Computed values

karrooite (magnesium dititanate) in Cmcm | EV93 | calculated E_gap: 2.95 eV; vs experiment: band gap = 3.6 eV (298 K)